Mg5P8 [C2/m], Sc substituting for Mg (site 3 of 3), 1 in 10 by hybrid DFT (HSE06) → substitution energy E_sub -1.06 eV
YFe₂GeP [I4mm], As_{P}, 1-in-5 replacement by DFT (PBEsol) → substitution energy E_sub 1.10 eV
Ag₅In [P6̄2m], Pb_{In}, 1-in-6 replacement by DFT (r2SCAN) → substitution energy E_sub 0.69 eV
Ba2LaIrO6 [R-3], N substituting for O, 1 in 18 by r²SCAN+rVV10 (remark: doubtful: it includes the strain energy of another functional's geometry) → substitution energy E_sub 3.85 eV
CoAl₂ [P4/mmm], Pb_{Al}, 1-in-16 replacement by DFT (r2SCAN) → substitution energy E_sub 2.16 eV
BiO₂ (bismuth tetroxide) [P1̄], Re_{Bi} (6-fold site), 1-in-12 replacement by DFT-LDA (remark: doubtful: it includes the strain energy of another functional's geometry) → substitution energy E_sub -3.24 eV
Zr₃Mo₃N₄ [R32], Hf_{Zr}, 1-in-12 replacement by hybrid DFT (HSE06) → substitution energy E_sub 0.16 eV
ordered Sn₀.₇₅Ge₀.₂₅S₀.₂₅Se₁.₇₅ [P3m1], Br_{Se} (site 6 of 7), 1-in-21 replacement by GAM (remark: doubtful: it includes the strain energy of another functional's geometry) → substitution energy E_sub -0.49 eV